cubic Mg3SiO (Pm-3m, no. 221) was studied in WC, where its lowest q = 0 optical phonon frequency ν_opt (minus sign if imaginary) equals 169.7 cm^-1.